Calculated properties

PBE+D3(BJ) run on Janus SnSSe (P3m1), -1.6% biaxial strain in the (0001) plane finished: strain component in the direction normal to (0001) = 1.479 %